DFT results

DFT-PBEsol predicts that a substitutional vanadium atom in body-centered cubic elemental tantalum (1 in 32) has an a-axis lattice constant of 3.274 Å, an average nearest-neighbor distance at the 8-coordinate dopant site of 2.786 Å and a ΔV/V (per-atom volumes) of -0.745 %.
DFT-PBE gives the neutral V(Sr) defect in cubic strontium titanium trioxide (space group Pm-3m) (40-atom cell, from the pure elements) an E_f of 8.32 eV.
DFT-PBE predicts that a neutral Al-on-As antisite in zinc-blende AlAs (space group F-43m) (32-atom cell, Al-rich) has an E_f of 2.79 eV.
PET-OMat-S (machine-learned potential) gives the In(Sn) defect in Ba2SnO4 (dibarium stannate) (space group I4/mmm) (1 in 5) a substitutional energy of 1.71 eV.